| compound | symmetry | system | method | remark | result |
|---|---|---|---|---|---|
| two-atom system of uncharged Ar and Bi in free space | - | collision: head-on, energy: CM frame, electronic state: lowest found | scalar-relativistic ωB97M-V | not checked against measurements | distance of closest approach at 300 eV 0.892 Å; distance of closest approach at 1000 eV 0.638 Å; distance of closest approach at 3000 eV 0.4446 Å |
| asymmetric 38.8° grain boundary (-8 -11 10)/(16 -5 -2) (Σ95) in fcc Cu | - | - | LAK + Landauer transport | the same calculation in r2SCAN missed its lab check | RA 0.210 fΩ m²; R̄ (incident from (-8 -11 10) grain) 18.3 %; R̄ (incident from (16 -5 -2) grain) 20.1 %; Landauer conductance divided by cross-sectional area 0.9117 ×10¹⁵ S/m² |
| one adsorbed Al atom at an A-type step (square microfacet) of Al(111) with an alternating Al–Mn step edge | - | - | RPBE | the same calculation in r2SCAN+rVV10 missed its lab check on barriers; the added element's arrangement is assumed | downhill hopping barrier across the step, from the upper edge 0.007 eV; push-out barrier for step descent, from the upper edge 0.007 eV |
| La_Hf–V_O complex at the 180° (010) domain wall in orthorhombic Pca2_1 HfO$_2$ | - | Pbca-like DW, reversed tetragonal mode, in-register polar layers, q = +1, pair at nonpolar parent positions (0, 0, 0) and (-0.25, -0.25, 0.25), O site (CN = 3), A$_{DW}$ = 53 Å² per pair | HSE06 on r2SCAN+rVV10 geometries | not checked against measurements; uncorrected for its images' field, which can attract the wall | domain-wall binding energy of the defect (positive = bound) 0.031 eV; energy difference between the two domains (absolute value) 0.002 eV |
| gaseous SiH3Et⁺ | - | doublet, cation of: ethylsilane | ωB97X-D3(BJ) | - | ZPE 2.368 eV |
| H–Si(100)(2×1) with one Si–H bond per dimer atom | - | surface Si atom (bonded to 3 Si, and to Al of the adsorbate; level with the adsorbate-free surface's top heavy atom) beside the adsorbed product of the step Si-H* + AlMe2(OiPr) → Si-AlMe(OiPr)* + CH4, coverage 0.85 × 10¹⁴ cm⁻² | PBEsol ΔSCF on r2SCAN+rVV10 geometries | its lab check passed, but had no case like this; the product may have lower forms | Si 2p3/2 core-electron binding energy (CEBE) from the adsorbate-free substrate's vacuum level on a scale anchored to one measured line 103.85 eV; Si 2p3/2 CLS relative to the substrate component -0.14 eV |
| gaseous CF2Br2⁻ | - | doublet, anion of: dibromodifluoromethane | ωB97X-D3(BJ) | - | distance from central C to ligand F 1.338 Å; shortest C–Br bond length (central atom to ligand) 2.057 Å; max. central atom-ligand distance d(C-Br) 2.547 Å; bond angle ∠(Br–C–Br) 126 degrees; θ$_{min}$(Br–C–F) 105 degrees; max. bond angle Br-C-F 107 degrees |
| gas-phase reaction between MoO$_2$Cl$_2$ and CH$_3$ yielding MoO$_2$Cl and CH$_3$Cl by abstraction | - | - | transition-state theory with Eckart tunneling on PBE0-D3(BJ)//ωB97X-D3(BJ) | not checked against measurements | base-10 logarithm of the limiting high-pressure rate constant k$_∞$ in cm³ molecule⁻¹ s⁻¹ at 100 °C -19.3; base-10 logarithm of the limiting high-pressure rate constant k$_∞$ in cm³ molecule⁻¹ s⁻¹ at 200 °C -17.9; base-10 logarithm of the limiting high-pressure rate constant k$_∞$ in cm³ molecule⁻¹ s⁻¹ at 300 °C -17.0; base-10 logarithm of the limiting high-pressure rate constant k$_∞$ in cm³ molecule⁻¹ s⁻¹ at 400 °C -16.4 |
| amorphous SiO2 with 4.1 Si-CH3 per nm² | - | F atom (in a molecule with no bond to the surface; bonded to C; one of 6 alike) of intact adsorbed hexafluoroacetylacetone (enol), coverage 0.69 per nm² | r2SCAN ΔSCF on r2SCAN+rVV10 geometries | its lab check passed, but had no case like this; one small patch, and a learned potential made the glass; at best metastable, as a reacted form is lower | F 1s core-electron binding energy (CEBE) from the adsorbate-free substrate's vacuum level on a scale anchored to one measured line 693.35 eV |
| a single Cu adatom on Mo(110) with Pb in a quarter of its top layer | - | - | r2SCAN+rVV10 | not checked against measurements; the added element's arrangement is assumed | hopping diffusion barrier E$_{hop}$ along the lowest-barrier direction 0.784 eV |
| Ru(0001)-p(2×2)-O (θ = 1/4, hcp sites) | - | F atom (bonded to W, and to Ru of the surface; one of 2 alike) of intact adsorbed WF6, coverage 0.99 × 10¹⁴ cm⁻² | r2SCAN on r2SCAN+rVV10 geometries | partly dissociated, with a bond stretched by over 18%; a bond of the surface opens | initial-state Bader charge of F (no core hole) -0.66 e; q$_{Bader}$(F) with the core hole (hole charge included) -0.02 e; Bader electron gain ΔN of the adsorbate in response to core ionization (overestimates the transferred charge) 0.45 |
| anatase-type TiO$_2$ with Ti-site co-doping by 1 Zn and 2 Sb per 8 formula units | - | lowest-energy config. found, stress σ = 0, s.g. P2, ideal anatase axes a ≤ b | GGA-PBEsol | the same calculation in r2SCAN+rVV10 missed its lab check | frequency of the soft mode polarized along a 118 cm^-1; soft-mode frequency along the b axis 118 cm^-1; soft-mode frequency along the c axis 146 cm^-1; soft-mode fraction of the ionic dielectric constant along a 0.14; soft-mode share of the b-axis lattice permittivity 0.14; relative weight of the soft mode in the phonon part of the permittivity (E ∥ c) 0.17 |
| RuAl (CsCl structure) Σ3 (112)[1-10] STGB containing Sn substituted for Ru | - | number of solute atoms per unit GB area = 1.15 nm⁻² | r²SCAN | - | minimum Sn–Ru separation 2.61 Å; minimum Sn–Al separation 2.71 Å; net Bader charge of the Sn solute atom -0.29 e; GB expansion along the plane normal, referenced to the clean GB 0.05 Å |
| β-Si3N4 | P63/m | Sb on N's site, charge -1, spin 1/2, on the N site with 3 Si at a mean 1.74 Å, about Cs symmetry, nucleus: Si with 4 N at 1.73 to 1.74 Å, 4.59 Å from the atom with the most spin | HSE | this charge is never the stable one; the isotropic part lacks core polarization | isotropic hyperfine constant a(²⁹Si) -56.3 MHz; ²⁹Si dipolar hyperfine coupling T (A∥ = a$_{iso}$ + 2T) -3.40 MHz |
| H_i defect in amorphous Ga-Zn oxide, cation ratio Ga:Zn = 1:5 | - | number of atoms: 150, sample index: 5, Fermi level: CBM, reference: ½H$_2$ | HSE06 (relaxed in HSE06) | a learned potential made the glass; the activation energy is too high, to judge by measurements | ΔE$_f$(min) + ΔE$_m$(long-range) for charge state +1 0.55 eV |
| rutile tin dioxide | - | Mo at the Sn position, q = +2, defect density 1×10²⁰ cm⁻³, without phonon-carrier scattering | r2SCAN + T-matrix and Boltzmann transport | this method missed its lab check on dopants that give free carriers; the defect's scattering is probably a little low; the change in the bonds probably reaches beyond the atoms calculated | 300 K lattice thermal conductivity k$_{⊥c}$ 29.7 W/m-K; phonon thermal conductivity parallel to the c-axis at T = 300 K 42.6 W/m-K |
| amorphous mixed oxide of indium, gallium and zinc in the atomic proportions 5:1:3 | - | In atom (bonded to 5 O at 2.11 to 2.17 Å), undefected host, quenched structure no. 1 | LAK on r2SCAN geometries | such values missed their lab check, which had only other elements; a learned potential made the glass | ¹¹⁵In NQCC (C_Q) 136 MHz |
| amorphous In-Ga-Zn oxide (In:Ga:Zn = 1:3:2) | - | O atom (bonded to 1 Ga and 2 Zn; 2.63 Å from the defect) at interstitial H (charge -1; as H on metal; nearest metals Zn at 1.7 Å, Zn at 1.7 Å, Ga at 2.8 Å, Ga at 3.0 Å and Ga at 3.4 Å) | r²SCAN | not checked against measurements; a learned potential made the glass; usually not the lowest form at this charge; without the cell's charged background, about 0.2 eV higher per unit of positive charge; with the core hole its sign may differ | O 1s BE shift (initial state only) vs. mean O BE of the defect-free film -0.30 eV; O 1s binding energy shift in the initial-state approximation, relative to the same atom without the defect -0.07 eV |
| amorphous mixed oxide of indium, gallium and zinc in the atomic proportions 2:1:2 | - | Zn atom (neighbours O at 1.98, 2.00 and 2.12 Å; H at 1.60 Å; nearest metal Ga at 2.85 Å; 1.6 Å from the defect) at an O vacancy holding one H (charge +1; as H on metal; the missing O was bonded to 2 In, 1 Ga and 1 Zn; nearest metals Zn at 1.9 Å, In at 2.2 Å, Ga at 2.4 Å, In at 2.6 Å and Zn at 3.1 Å) | HSE06 on r2SCAN geometries | such values missed their lab check; a learned potential made the glass | ⁶⁷Zn quadrupolar coupling constant C_Q 28.3 MHz; quadrupolar asymmetry 0.64 |
| amorphous InGaZnO4 with 6.9 OH per nm² | - | reaction O-H* + O-SiH2(NEt2)* → (O)2SiH2* + HNEt2 (later ligand exchange; following O-H* + SiH2(NEt2)2 → O-SiH2(NEt2)* + HNEt2; the grafted Si is bonded to one O of the surface), 1.16 nm² cell | RPBE//r2SCAN+rVV10 | not checked against measurements; one patch of a glass that a learned potential made | ΔE$_r$ at the best site identified, products at infinite separation -0.67 eV |
| full-Heusler ScNi$_2$In | - | (111) surface orientation, in-plane transport direction orthogonal to [10-1], no grain boundaries, purely diffuse surface scattering | r2SCAN + a Boltzmann size-effect model | not checked against measurements; its bulk resistivity comes from a calculation that missed its lab check | ρ$_{film}$ (5 nm, 295 K) 27.3 micro-ohm cm; ρ$_{film}$ (10 nm, 295 K) 20.6 micro-ohm cm; ρ$_{film}$ (20 nm, 295 K) 17.4 micro-ohm cm |
| cubic rhodium metal | Fm-3m | tensile loading in the [111] direction, uniaxial stress state | RPBE | past the first instability in r2SCAN | true stress at 10% elongation 27.9 GPa; true stress at 12.5% elongation 31.0 GPa; true stress at 15% elongation 32.9 GPa; true stress at 17.5% elongation 34.0 GPa; true stress at 20% elongation 34.4 GPa; true stress at 22.5% elongation 34.3 GPa |
| gas-phase dissociative ionization e⁻ + HfMe(NMe2) → HfMe + NMe2⁺ + 2 e⁻ | - | - | ωB97M-V//ωB97X-D3(BJ) | not checked against measurements; the spin-orbit correction may lower a closed shell slightly too much; a ground state's spin is unsure; the ion is taken intact, though it has a lower isomer | thermodynamic threshold energy at 0 K 12.74 eV |
| near-interface Ge dangling bond with three Ge back-bonds at GeO$_2$/Ge(001) in model 2 | - | 0.2 Å into the Ge from interface 2, total charge 0, reaction: Ge• + H2 → Ge-H + H | r2SCAN+rVV10 | one path at one site in one model; the released atom ends up bonded, not free; not checked against measurements | forward energy barrier 1.41 eV; activation energy for the reverse reaction, E$_a$,r 1.25 eV; total-energy change from initial to final state 0.16 eV |